DFT results

Calculations on AlH(CH3)2* dissociation into Al(CH3)2* and H* on Al-terminated Al3Ti(110) with 6.4 preadsorbed I atoms per nm² (slab area 1.4 × 10⁻¹⁴ cm² per cell) with harmonic transition-state theory on optB88-vdW//rev-vdW-DF2 (remark: the same calculation in rev-vdW-DF2 missed its lab check on clean surfaces' barriers; the surface itself rearranges; the layer rearranges into a lower form than its reference; an adsorbed state may be short-lived; the layer has a lower arrangement that the search missed; the barrier may be far too high, as the path may not begin at the reactant's lowest pose; counts from the reactant's rearranged layer; the top may be too high, as its layer is in a higher form than the reactant's) yield a 200 °C forward rate constant, log10(k/s⁻¹) of 8.0, a 300 °C forward rate constant, log10(k/s⁻¹) of 8.8 and a 400 °C forward rate constant, log10(k/s⁻¹) of 9.3.

With LAK on r2SCAN+rVV10 geometries, we obtain for HfS2 in space group P-3m1 doped to 3.1×10²⁰ cm⁻³ with V on the Hf sublattice (2.08% of sites) (bulk layered host at its undoped r2SCAN+rVV10 lattice constants, regularly spaced neutral dopants, without spin-orbit effects) (remark: not checked against measurements; one dopant per cell can't show mixed charge states) a number of delocalized host-band carriers per dopant atom of 0.00.

With RPBE, we obtain for O diffusion along the Σ7 (111) twist grain boundary in fcc Cu (remark: the same calculation in r2SCAN missed its lab check) a segregation energy relative to the most stable site in bulk Cu (negative = favourable) of -0.66 eV.

Calculations on the band of the symmetric N-C stretch of CH3 bonded to N (2 modes per cell) at the reacting site after the step O-H* + HfCp(NMe2)3 → O-Hf(C5H5)(NMe2)2* + HNMe2 on hydroxylated α-cristobalite SiO2(101) (single silanols, 4.9 OH/nm²) (computational cell 1.6 nm² in area) with DFT-PBEsol (remark: not checked against measurements; the product may have lower forms; rough, from few k-points) yield an integrated IR absorption intensity per cell, summed over both in-plane polarisations of 95 km/mol.

With r2SCAN ΔSCF, we obtain for Te on As's site next to a vacancy of As in zinc-blende GaAs [F-43m] (charge +2, atom: As with 4 Ga at 2.40 to 2.49 Å, 4.0 Å from the defect) (remark: such values missed their lab check; one k-point can split like atoms by about 0.3 eV) an As 3d BE shift vs. pristine crystal of 0.62 eV, an initial-state term of ΔEB(As 3d) (defective minus perfect crystal) of 0.64 eV and a final-state term of the As 3d CLS (referenced to the defect-free bulk) of -0.02 eV.

With HSE06 on r2SCAN geometries, we obtain for an O atom (bonded to 2 In and 1 Ga; 2.65 Å from the defect) at interstitial H (charge +1; as a hydroxyl; nearest metals Ga at 2.3 Å, In at 2.5 Å, In at 2.5 Å, Ga at 2.6 Å and Ga at 2.8 Å) in amorphous indium gallium zinc oxide with an atomic ratio of In:Ga:Zn = 1:4:1 (remark: such values missed their lab check; a learned potential made the glass) a ¹⁷O quadrupole coupling C_Q (eQV_zz/h) of 5.02 MHz.

With DFT-r2SCAN, we obtain for a single extra Rh atom in B- and P-containing silicate glass (BPSG) with 3 B and 2 P per 14 Si (+3 charge state, Fermi level at the middle of the gap, averaged over supercells using the most stable site in each) (remark: not checked against measurements; the glass is a bond-switching model) a solution energy with respect to elemental bulk Rh of 9.26 eV and a solution energy relative to a free Rh atom of 3.85 eV.

With r2SCAN ΔSCF on r2SCAN+rVV10 geometries, we obtain for a C atom (bonded to 2 H and 2 C) of intact adsorbed Si(nPr)(OMe)3 on Ru(0001), with a quarter layer of O in hcp hollows (2×2) (coverage 0.57 per nm²) (remark: its lab check passed, but had no case like this) a C 1s core-level binding energy relative to EF (calibrated against one experimental peak) of 284.63 eV.

Calculations on Zn2SnO4 (P4122) with Ge on 6.25% of the Zn sites (1.5×10²¹ cm⁻³) (periodic array of neutral dopants, site beside 4 O, at the undoped r2SCAN lattice, site symmetry 2, no spin-orbit coupling) with DFT-r2SCAN (remark: not checked against measurements; another form is close in energy, and other methods may prefer it) yield a calculated centre of gravity of the impurity band in the band gap above the top of the valence band of 1.72 eV, a calculated in-gap impurity band minimum (energy above the VBM) of 1.19 eV, a calculated in-gap impurity band top (VBM = 0) of 1.82 eV, a filling fraction of the dopant-induced band in the gap of 100 %, a Ge contribution to the impurity band in the band gap of 28 % and a weight of the in-gap impurity band on the neighbors of Ge of 45 %.

With r2SCAN+rVV10, we obtain for the etch step O3(g) → O (on 1 Ti) + O2 (on 2 Ti) (O3 breaking its O-O bond) on bare TiN(100) (1.16 nm² cell) (remark: not checked against measurements) an intrinsic barrier from the adsorbed state of 0.06 eV, an ETS − E_separated reactants of -4.91 eV and a reverse barrier of 3.11 eV.

With HSE06 ΔSCF on r2SCAN geometries, we obtain for a defect pair of Ge at the Al position and Ga at the Al position in sapphire (alumina) (charge -1, atom: Ga with 6 O at 1.95 to 2.00 Å, part of the defect) (remark: such values missed their lab check, which had only other elements) a Ga 2p core-level binding energy shift relative to substitutional Ga on the Al site in charge state 0 of -0.71 eV.

With DFT-PBEsol, we obtain for Pca2₁ ZrO2 with 6.25% Mg on cation sites, compensated by vacancies on 3.12% of O sites (in-plane lattice fixed to the polar phase's (001) plane at 0% biaxial strain, most stable orientation of this phase, one Zr30Mg2O62 special quasirandom structure) (remark: not checked against measurements; the best-oriented polar phase is strongly distorted) a calculated band gap Eg (counting any defect levels) of 3.78 eV.

Calculations on a Si DB backed by three C atoms near the interface of SiO2 with the polar faces of 4H-SiC, interface model 3 (0.6 Å into the 4H-SiC from interface 1, the Si face, (0001), of 4H-SiC against SiO2, total charge -1, reaction: Si-H + H in a bond of the channel → bare Si + H2) with r2SCAN + harmonic transition-state theory (remark: one path at one site in one model; the bonds that change differ from those named; only H's modes are counted; no tunnelling; the same calculation in HSE06 missed its lab check) yield a kf,H/kf,D at 125 °C of 2.0, a kf,H/kf,D at 400 °C of 1.6, a KIE (kH/kD) of the reverse reaction at 125 °C of 1.7 and a KIE (kH/kD) of the reverse reaction at 400 °C of 1.8.

With RPBE//rev-vdW-DF2, we obtain for dissociation of surface-bound cyclo[CH(SiCl)CHCHCHCH] into cyclo[CH(Si)CHCHCHCH]* and Cl* on Mo5Si3(110) terminated by Si (remark: not checked against measurements) a reaction energy for separately adsorbed reactants and products of -0.12 eV.

Calculations on Cr at the Si position in nickel monosilicide [#62] with optB86b-vdW on r2SCAN geometries (remark: not checked against measurements) yield a defect formation energy of dissolved Cr, chemical potentials fixed by bulk Cr and bulk Si of 2.04 eV.

Calculations on an ordered monolayer of the phosphonic acid C6H6F9O3P (R-PO(OH)2 → RPO3H* + ½ H2, R = 1H,1H,2H,2H-perfluorohexyl) on bare Ag(111) (2.32 molecules per nm², 1 per cell) with rev-vdW-DF2 (remark: this kind of calculation missed its lab check; such changes were mostly too negative) yield a work-function modification Δϕ due to the coating of 0.75 eV.